DFT results

1. vertical PbFI/Bi₂Te₂Se heterostructure of monolayers: HSE06 with a spin-orbit shift calculated band gap Eg of Bi₂Te₂Se 0.506 eV, calculated band gap Eg of PbFI 2.692 eV
2. La₃AuO₆ (No. 10), at 300 K: r2SCAN lattice thermal conductivity 2.8 W m⁻¹ K⁻¹, lattice thermal conductivity κl in the absence of isotopic disorder 2.8 W m⁻¹ K⁻¹, lattice thermal conductivity at a grain size of 100 nm 2.3 W m⁻¹ K⁻¹, thermal diffusivity due to phonons 1.2 mm²/s, heat-capacity-weighted phonon–phonon linewidth in per cent of frequency 4.3
3. CaIrO3-type magnesium metagermanate, Ge self-interstitial: r²SCAN with HSE06 band edges zero-phonon energy for electron capture at a centre of charge +3 2.62 eV
4. Ba₃Bi₂O₆ (No. 139): r²SCAN with spin–orbit coupling (remark: The undoped crystal's own electrons and holes change the coefficient by 10 μV/K or more up to 10¹⁸ per cm³ at 600 K and up to 10¹⁹ at 900 K, and the second set's often at heavier doping and lower temperature too. Those values hang on the gap, and on giving electrons and holes the same relaxation time. r2SCAN usually makes a gap too narrow. HSE06 gives these bands a gap of 1.00 eV) thermopower S (undoped, T = 300 K) 419 uV/K
5. CH₃CsN₂O (No. 19): r²SCAN+rVV10 root mean square displacement (RMSD) of O along the crystallographic a axis at 298 K 0.152 Å, rms vibrational amplitude of O in the b direction at 298 K 0.162 Å, rms vibrational amplitude of oxygen in the c direction at 298 K 0.180 Å, root mean square displacement (RMSD) of N along the crystallographic a axis at 298 K 0.157 Å, rms vibrational amplitude of N in the b direction at 298 K 0.182 Å, rms vibrational amplitude of nitrogen in the c direction at 298 K 0.148 Å
6. Ca2IrBiN (P4/mmm): r2SCAN iridium electric field gradient (Vzz) -57.1 ×10²¹ V/m², electric field gradient asymmetry η at the iridium nucleus 0.00
7. CuOsF₆ (No. 163): r²SCAN+U unsigned quadrupole coupling constant (QCC) of Os 48.8 MHz, highest-frequency Os NQR line 24.4 MHz
8. HfCrSi (No. 62): r2SCAN antiferromagnetic-to-paramagnetic transition temperature 1050 K
9. Ba₄VN₄ (No. 2): HSE06 with spin–orbit coupling thermopower S (undoped, T = 900 K) -3 uV/K
10. monolayer BiOBr in contact with RuAl (110): r²SCAN+rVV10 with HSE06 band edges (remark: this method failed a lab check: a barrier's change between two contacts, against spectra) barrier height ΦBn -0.515 eV
11. hexagonal zinc metatitanate, Fe substitutional on Zn: r²SCAN with HSE06 band edges (remark: further charges may be stable) (0/-) thermodynamic transition level below the conduction band edge 0.58 eV
12. PaNpO₄ (No. 166): r²SCAN shifted to the HSE06 gap long-wavelength limit of the optical refractive index n∞ 2.68, high-frequency dielectric constant ε∞ 7.23, index of refraction at 589 nm 2.79, static electronic birefringence 0.408, birefringence at 589 nm 1.230, photon energy at which the direct absorption coefficient reaches 1 μm⁻¹ 1.46 eV
13. Pd₄CuAu (No. 123): r2SCAN unsigned quadrupole coupling constant (QCC) of Au 16.5 MHz, highest-frequency Au NQR line 8.24 MHz
14. Ba₆PtS (No. 148): r2SCAN Fermi-level density of states 0.39 per eV per atom, bare Sommerfeld coefficient 7.36 mJ/(mol K²)
15. C₁₂H₂₀N₆O₈S₂Zn (No. 12): r²SCAN+rVV10 shifted to the HSE06 gap Vd 12
16. Ca2Pd3AuSb4 (P-4m2): r2SCAN gold electric field gradient (Vzz) -3.73 ×10²¹ V/m², electric field gradient asymmetry η at the gold nucleus 0.00